Simulation summary

According to RPBE, the Al adatom on Al/Au-terminated fluorite AuAl2(110) (ideal bulk-truncated surface) (remark: the same calculation in r2SCAN missed its lab check on pure metals' adatoms; this ideal face wouldn't be stable in equilibrium) has a migration barrier (along [-110]) of 0.55 eV and a migration barrier (across [-110]) of 1.05 eV.
At the hybrid DFT (HSE06) level, interstitial In (In$_{i}$) diffusion in HfO$_{2}$ (Pca2$_{1}$, no. 29) (path: the lowest for long-range travel along one line, charge +3) (remark: depends on the cell's size; not checked against measurements) shows a migration barrier of 2.51 eV, a migration volume (positive if pressure raises the barrier) of 0.9 Å³, a slope of the migration barrier with tensile biaxial strain in the (001) plane of 3 meV/% and a slope of the migration barrier with tensile strain under uniaxial stress along [100] of -25 meV/%.
According to DD-PBE0, diffusion of the As interstitial or interstitialcy along the Σ19 (331)[1-10] symmetric tilt grain boundary in diamond-cubic Si (defect charge state 0) (remark: not checked against measurements; may depend on the cell's width) has a migration barrier (along [11-6]) of 2.31 eV, a migration barrier in the easiest direction minus the bulk's of 0.38 eV and a migration barrier in the easiest direction minus the bulk's, plus the segregation energy of -1.45 eV.
According to RPBE, diffusion of the Si vacancy in bulk MnP-type NiSi (remark: not checked against measurements) has a migration barrier of 0.88 eV.